Calculated properties

According to DFT-PBE, ZrHf₃C₄ (P4/mmm) (lattice fixed to that of Hf₃TiC₄) has a density of electronic states g(E) within roughly 0.2 eV on either side of the Fermi level of 0.138 states/eV per atom.
According to PBE+D3(BJ), TiSeS (P-3m1) (+1.6% strain applied along the [11-20] axis) has a density of electronic states g(E) within roughly 0.2 eV on either side of the Fermi level of 0.272 states/eV per atom, an E_strained − E_unstrained of 1.789 meV per atom and a stress along the uniaxial loading direction (positive for tension) of 1.916 GPa.
According to DFT (LDA), MoP₂ (C2/m) (+1.12% shear, axes [010] and [001]) has a density of electronic states g(E) within roughly 0.2 eV on either side of the Fermi level of 0.250 states/eV per atom.
According to DFT-PBEsol, Ru₂LaP₂ (I4/mmm) has a density of electronic states g(E) within roughly 0.2 eV on either side of the Fermi level of 0.545 states/eV per atom.
At the SCAN level, ZrTiPd2Si4 (Pm) (+1% biaxial strain in the (100) plane) shows a density of electronic states g(E) within roughly 0.2 eV on either side of the Fermi level of 0.272 states/eV per atom.
According to DFT-r2SCAN, AlTa (P4/mmm) (remark: doubtful) has a density of electronic states g(E) within roughly 0.2 eV on either side of the Fermi level of 0.345 states/eV per atom.
According to optB86b-vdW, PtTe (Fm-3m) has a density of electronic states g(E) within roughly 0.2 eV on either side of the Fermi level of 0.525 states/eV per atom and an average v_F of 11.36 10⁵ m/s.
According to DFT (LDA), LaZn (Pm-3m) has a density of electronic states g(E) within roughly 0.2 eV on either side of the Fermi level of 0.974 states/eV per atom and an average v_F of 4.539 10⁵ m/s.
At the DFT-PBE level, CrTiZrN₃ (P3m1) (lattice fixed to that of ZrTiMoN₃) shows a density of electronic states g(E) within roughly 0.2 eV on either side of the Fermi level of 0.379 states/eV per atom, a spin polarisation of the electronic states near the Fermi level of -2.64 % and a maximum local spin moment of 2.583 μ_B.
At the DFT-PBEsol level, Ga2Al2N3Sb (P3m1) shows a density of electronic states g(E) within roughly 0.2 eV on either side of the Fermi level of 0.171 states/eV per atom.
According to WC, Au (Fm-3m) has a density of electronic states g(E) within roughly 0.2 eV on either side of the Fermi level of 0.284 states/eV per atom and an average v_F of 13.34 10⁵ m/s.
According to r²SCAN+rVV10, ScBN₂ (P3m1) has a density of electronic states g(E) within roughly 0.2 eV on either side of the Fermi level of 0.061 states/eV per atom.